DFT results

NbW₂Mo₄ (C2/m), +1.6% uniaxial strain along [001]; PET-MAD-S 1.6 (machine-learned potential); elastic strain energy: 2.804 meV atom⁻¹; σ (uniaxial, tension positive): 3.409 GPa
wadsleyite (magnesium orthosilicate) (Imma), +2.4% biaxial strain in the (001) plane; DFT (PBEsol); elastic strain energy: 10.87 meV atom⁻¹; avg. in-plane stress (+ = tension): 7.444 GPa
stannite Cu₂CdSnTe₄, +1% uniaxial strain along [110]; vdW-DF2; elastic strain energy: 0.397 meV atom⁻¹; σ (uniaxial, tension positive): 0.390 GPa
Al₇P₆Sb (Cm), +0.75% uniaxial strain along [010]; GFN1-xTB (tight binding); elastic strain energy: 0.367 meV atom⁻¹; σ (uniaxial, tension positive): 0.718 GPa